Simulation summary

α-cristobalite SiO2(101) with 4.9 Si-CH3 per nm², etch step (*O)3Si(CH3) + HF(g) + H2O(g) → (*O)2SiF(CH3) + *OH + H2O(g) (HF breaking the Si-O back bond, with H2O as the proton's relay), 1.63 nm² cell by HSE06-D3(BJ)//r²SCAN+rVV10 (remark: not checked against measurements; a better way to the gas may need less) → energy required to desorb the volatile reaction product 0.14 eV
Si(001)-(2×1):H at an in-plane strain of −1.5%, reaction H* + H* → H2(g) (recombinative desorption; both atoms leave one Si atom) with both atoms from the first of two neighbouring top atoms that aren't dimerised (SiH-H and SiH-H), 2.29 nm² cell by ωB97M-V//r²SCAN+rVV10 with a CCSD(T) cluster correction (remark: not checked against measurements; includes a rearrangement after desorption) → E_des (product) -0.26 eV
NH₂/NH-terminated β-Si₃N₄(0001) (6.0 and 6.0 nm⁻², respectively), reaction N-H* + AlH3(NEtMe2) → N-AlH2(NEtMe2)* + H2 (first ligand exchange), 1.50 nm² cell by HSE06-D3(BJ)//r²SCAN+rVV10 with a ωB97M-V cluster correction (remark: not checked against measurements; includes a rearrangement after desorption) → energy cost of releasing the product molecule from the surface into the gas phase -0.23 eV
clean InP(110) slab, etch step *PH2 + *PH → *P + PH3(g) (PH3 forming from PH2 and a neighbouring PH; once the site has reacted with 3 HF), 1.47 nm² cell by RPBE//r²SCAN+rVV10 (remark: not checked against measurements; a better way to the gas may need less; the reference surface relaxed to a lower form) → reaction energy of the product desorption step 0.51 eV
Ge(110) covered by 1 ML F (one per top Ge atom), etch step (*Ge)GeF3 + Br(g) → *Ge• + GeBrF3(g) (Br• breaking the last Ge-Ge back bond; once the site has reacted with 2 F2), 1.36 nm² cell by r²SCAN+rVV10 (remark: not checked against measurements; other bonds change too) → reaction energy of the product desorption step 0.64 eV
pristine monoclinic ZrO₂(001), etch step *Zr + *OH + HCl(g) → *Zr-Cl + H2O(g) (HCl turning OH into H2O; once the site has reacted with 1 HCl), 1.07 nm² cell by rev-vdW-DF2//r²SCAN+rVV10 (remark: not checked against measurements; includes a rearrangement after desorption; the reference surface relaxed to a lower form; the surface is metastable, as it has a lower form) → energy required to desorb the volatile reaction product 0.09 eV
clean (010)-oriented β-Ga₂O₃ surface, etch step *Ga + *OH + HBr(g) → *Ga-Br + H2O(g) (HBr turning OH into H2O; once the site has reacted with 1 HBr), 1.37 nm² cell by r²SCAN+rVV10 (remark: not checked against measurements; includes a rearrangement after desorption; the surface is metastable, as it has a lower form) → energy required to desorb the volatile reaction product 1.37 eV
clean rutile GeO₂(110) surface, etch step *Ge + *OH + HBr(g) → *Ge-Br + H2O(g) (HBr turning OH into H2O; once the site has reacted with 1 HBr), 1.07 nm² cell by RPBE//r²SCAN+rVV10 (remark: not checked against measurements; a better way to the gas may need less; sensitive to the slab's thickness) → energy required to desorb the volatile reaction product 1.15 eV